Calculated properties

When Ca$_{2}$PtIn$_{8}$ (P4/mmm) is calculated with DFT (r2SCAN), the average Bader volume per Ca atom is 14.3 Å^3, the average Bader volume per Pt atom is 25.6 Å^3 and the average Bader volume per In atom is 26.8 Å^3. When K$_{2}$NaAgF$_{6}$ (Fm-3m) is calculated with DFT (r2SCAN), the average Bader volume per K atom is 20.1 Å^3, the average Bader volume per Na atom is 7.2 Å^3, the average Bader volume per Ag atom is 12.0 Å^3 and the average Bader volume per F atom is 15.7 Å^3.